OH-terminated amorphous InGaZnO₄ (6.9 OH nm⁻²), Ta atom (in Cl3HOTa; bonded to O and 3 Cl, and to 2 O of the surface) of the adsorbed product of the step O-TaCl4* + H2O → O-TaCl3(OH)* + HCl (earlier: TaCl5 binds at O-H and loses Cl as HCl), surface coverage 0.86 nm⁻²
functional: r2SCAN on r2SCAN+rVV10 geometries
remark: one small patch, and a learned potential made the glass; the surface is metastable, as it has a lower form; the product may have lower forms; less sure, as electrons probably drifted into a level that the hole pulls down
Bader charge of Ta (with the core hole, counting its charge): 2.57 e
adsorbate's gain of Bader electrons with the core hole (which overstates the charge transfer): 0.46

amorphous SiO2 with 4.1 OH per nm², reaction O-H* + Mo(cht)(CO)3 → O-Mo(CO)3(cht·H)* (Mo(cht)(CO)3 = tricarbonyl(cycloheptatriene)molybdenum) at a full inhibitor layer of bis(dimethylamino)dimethylsilane (bound by SiMe2(NMe2)2 + H* → SiC4H12N* + C2H7N; 2.1 per nm²), less one molecule per cell,, 1.45 nm² cell
functional: r2SCAN+rVV10
remark: not checked against measurements; one patch of a glass that a learned potential made; the reference layer relaxed to a lower form; the slab has a lower form
reaction energy (from the separated reactants to the adsorbed products): -0.19 eV

bare Ru(0001) surface, reaction MoOF4 → MoOF3* + F*, lateral cell area 1.01 nm², under 10 Pa of gas
functional: transition-state theory on r2SCAN+rVV10
remark: this method missed its lab check on sticking probabilities; a higher saddle may lie on the way
log10 of the reverse rate constant in s⁻¹ (250 °C): 8.8

diamond cubic elemental silicon (space group Fd-3m, No. 227), vacancy-vacancy pair (V_Si–V_Si), charge -1, spin 1/2, about Cs symmetry, nucleus: Si with 3 Si at 2.34 to 2.35 Å, 5.89 Å from the atom with the most spin
functional: r2SCAN on HSE06 geometries
remark: the ground state is unsure; may not be the lowest state of this charge; may be spin-contaminated; not the lowest state that a search found; the isotropic part lacks core polarization
isotropic ²⁹Si hyperfine coupling a: 307 MHz
axial ²⁹Si hyperfine coupling b (A∥ = a + 2b): 43.8 MHz

bare a-HfO₂, reaction MoCl5 → MoCl4* + Cl* at a full inhibitor layer of aniline (bound by aniline → C6H6N* + H*; 1.7 per nm²), less one molecule per cell,, lateral cell area 1.19 nm², under 10 Pa of gas
functional: transition-state theory on rev-vdW-DF2//r2SCAN+rVV10
remark: not checked against measurements; its electronic state is in doubt; one patch of a glass that a learned potential made; the reference layer relaxed to a lower form; with estimated vibrations
log10 of the rate constant of the reaction from the adsorbed state in s⁻¹ (400 °C): 9.3

(0001) graphite surface, one impact of a neutral 14 eV Ar atom, θ_i = 60° from the normal, impact parameters b_1 = 1.62 Å and b_2 = 0.99 Å (both top-layer C), T_s = 0 K, depth = 0 at the topmost host atom, negative above
functional: r2SCAN molecular dynamics
remark: one trajectory, not a mean
gain in potential energy (at 51.2 fs): 2.78 eV
gain in potential energy (at 70.5 fs): 2.72 eV
gain in potential energy (at 89.8 fs): 2.48 eV
gain in potential energy (at 109 fs): 2.39 eV
gain in potential energy (at 128.2 fs): 2.61 eV
gain in potential energy (at 170.3 fs): 1.66 eV

Ti at the Σ11(113)[1-10] STGB in bcc Mo, sitting substitutionally on Mo positions, solute excess counted as 1.01 solute atoms per nm²
functional: r²SCAN
shortest Ti-Mo distance: 2.68 Å
Bader charge of the Ti solute: 1.31 e
expansion normal to the boundary, relative to the clean one: 0.01 Å

gaseous TiH2F2, name: difluorodihydridotitanium
functional: ωB97M-V//ωB97X-D3(BJ)
change in the cation's energy on relaxing from the neutral's geometry (the cation is rearranged): -4.07 eV
change in the anion's energy on relaxing from the neutral's geometry: -0.38 eV